compound; method; remark; thermochemical threshold energy at 0 K [eV]
gas-phase dissociative ionization e⁻ + Hf(OiPr)4 → Hf(OiPr)3 + OiPr⁺ (rearranged) + 2 e⁻; ωB97M-V//ωB97X-D3(BJ); not checked against measurements; 10.78